Simulation summary

r2SCAN+U predicts that Ba$_{2}$YWO$_{6}$ (P4$_{2}$/m, No. 84) has a magnetic moment per atom of 0.10 Bohr magnetons per atom.
r2SCAN meta-GGA predicts that Ti$_{4}$Mn$_{3}$Cu (P4/mmm, No. 123) has a magnetic moment per atom of 0.24 Bohr magnetons per atom.
r2SCAN+rVV10 predicts that C13H8ClCuN5O (P21/m) has a magnetic moment per atom of 0.00 Bohr magnetons per atom.
r2SCAN meta-GGA gives Ba(O$_{2}$)$_{2}$ (barium superoxide) (P2$_{1}$/c, No. 14) a magnetic moment per atom of 0.40 Bohr magnetons per atom.
r2SCAN+U+rVV10 predicts that Cs$_{2}$KTiBr$_{6}$ (Immm, No. 71) has a magnetic moment per atom of 0.10 Bohr magnetons per atom.
r2SCAN+rVV10 gives PuSrI4 (C2/m) a magnetic moment per atom of 1.00 Bohr magnetons per atom.
r2SCAN+rVV10 predicts that C$_{2}$H$_{8}$Cl$_{2}$N$_{4}$NiS$_{2}$ (Cc, No. 9) has a magnetic moment per atom of 0.11 Bohr magnetons per atom.
r2SCAN+U+rVV10 predicts that KTl3Co2Cl8 (P-3m1) has a magnetic moment per atom of 0.00 Bohr magnetons per atom.
r2SCAN meta-GGA predicts that Y$_{2}$MnN$_{3}$ (Immm, No. 71) has a magnetic moment per atom of 0.00 Bohr magnetons per atom.
r2SCAN+U+rVV10 gives PbMnBr6 (P-31m) a magnetic moment per atom of 0.38 Bohr magnetons per atom.
r2SCAN+rVV10 gives Rb$_{2}$InNpBr$_{6}$ (P2$_{1}$/c, No. 14) a magnetic moment per atom of 0.40 Bohr magnetons per atom.
r2SCAN meta-GGA predicts that Sr$_{7}$Ir$_{4}$O$_{19}$ (P$\bar{1}$, No. 2) has a magnetic moment per atom of 0.00 Bohr magnetons per atom.
r2SCAN+U gives AgVF$_{5}$ (C2/c, No. 15) a magnetic moment per atom of 0.00 Bohr magnetons per atom.
r2SCAN meta-GGA predicts that Mn$_{3}$B$_{4}$ (Immm, No. 71) has a magnetic moment per atom of 1.00 Bohr magnetons per atom.
r2SCAN meta-GGA gives CrNi7As2Te2 (I4/mmm) a magnetic moment per atom of 0.24 Bohr magnetons per atom.
r2SCAN+U predicts that CoLiRb2O4 (Fddd) has a magnetic moment per atom of 0.00 Bohr magnetons per atom.